Simulation summary

Within r2SCAN+rVV10, GaMn2AgTe4 in C2, monoclinic is found to have a mass density of 5.80 g/cm³, a decomposition energy (negative if stable) of 69 meV/atom and a cohesive energy (E_coh) of 3.26 eV atom⁻¹.
Within r2SCAN, Sr6Ni3O11 in Immm (remark: the magnetic order is undecided) is found to have a net spin moment of 0.12 Bohr magnetons per atom.
Fe2MnV4 in I4/mmm, tetragonal was studied in r2SCAN, where its largest site-resolved magnetic moment equals 2.77 μ_B, its J_s equals 0.00 T and its absolute DOS spin polarization at E_F equals 0.00 %.
Ca2C3 in C2/m, monoclinic was studied in AFQMC on cohesion (with the RPA's size correction), where its AFQMC cohesive energy equals 5.43 eV atom⁻¹ and its relative correlation contribution to the cohesive energy equals 33 %.